Computed values

With r²SCAN, we obtain for Mg₆YbDy (space group #123) a cell volume per atom of 24.5 Å³/atom.

Calculations on ZnGeTeO6 (space group P312) with r²SCAN yield a cell volume per atom of 10.6 Å³/atom.

With r²SCAN, we obtain for Sn₃Zr₅B (space group #193) a cell volume per atom of 20.5 Å³/atom.

Calculations on GeCl3 (space group R-3c) with r²SCAN yield a cell volume per atom of 24.3 Å³/atom.